Computed values

Na3VO4 (space group #62)
functional: DFT-r2SCAN
mean atomic volume: 15 Å^3/atom